Simulation summary

According to r²SCAN, Ra4CuAsS3 (space group No. 129) has a shear modulus of elasticity of 19 GPa and an E-modulus of 50 GPa.
At the r²SCAN level, NiGaSn (space group No. 216) shows a K_0 of 109 GPa.
At the r²SCAN level, Mn2W3N5 (space group No. 187) shows a maximum magnetic moment on an individual atom of 3.79 μB, a saturation magnetization of 0.00 T, a magnitude of the spin polarisation of the Fermi-level density of states of 0.00 % and an energy of the lowest non-ferromagnetic order relative to the ferromagnetic state of -230 meV per magnetic atom.
According to r²SCAN, the (11-26) face of Ba3Lu4O9 (space group No. 146) has a surface energy of 1.17 J m-2.
According to r²SCAN, Ni2Sn (space group No. 194) has a shear modulus of elasticity of 44 GPa and an E-modulus of 121 GPa.
According to r2SCAN+U, Ce8Pt2ZrO20 (space group No. 12) has a K_0 of 188 GPa.
At the r2SCANh level, Li11CuZr4Nb4Te8O48 (space group P1) shows a theoretical electronic band gap E_g with SOC included of 1.49 eV and an energy relative to competing phases of 19 meV atom⁻¹.
According to r²SCAN, Sc2As (space group No. 139) has a maximum magnetic moment on an individual atom of 0.44 μB, a saturation magnetization of 0.20 T, a magnitude of the spin polarisation of the Fermi-level density of states of 0.00 % and an energy of the lowest non-ferromagnetic order relative to the ferromagnetic state of 11 meV per magnetic atom.
At the r2SCAN+D4 level, the (001) face of Ti2Nb4N3Cl5F (space group No. 2) shows a surface energy of 0.10 J m-2.
According to r²SCAN, cubic perovskite BaNbO3 (space group Pm-3m) has a ρ_calc of 6.70 g/cm3, an energy relative to competing phases of -21 meV atom⁻¹ and an atomization energy per atom of 6.51 eV/atom.
At the HSE06 level, CaGeF6 (space group No. 148) shows a theoretical bandgap of 8.99 eV.
At the r²SCAN level, ScNiPt2 (space group No. 123) shows a ρ_calc of 13.90 g/cm3, an energy relative to competing phases of -24 meV atom⁻¹, an atomization energy per atom of 5.95 eV/atom and a total density of states (TDOS) at E_F of 0.51 per eV per atom.
According to r²SCAN, Hf2Zr4Fe9Co3 (space group No. 164) has a ρ_calc of 8.83 g/cm3, an energy relative to competing phases of 27 meV atom⁻¹, an atomization energy per atom of 5.31 eV/atom and a total density of states (TDOS) at E_F of 0.64 per eV per atom.
At the r²SCAN level, the (010) face of YPdIn2 (space group No. 63) shows a surface energy of 1.03 J m-2.
According to r²SCAN, Zr3SiO8 (space group No. 121) has a volume per atom of 10.7 A^3/atom.
At the r2SCAN+rVV10 level, PbSnNb2S4 (space group No. 166) shows a ρ_calc of 6.40 g/cm3, an energy relative to competing phases of 29 meV atom⁻¹, an atomization energy per atom of 5.06 eV/atom and a total density of states (TDOS) at E_F of 0.23 per eV per atom.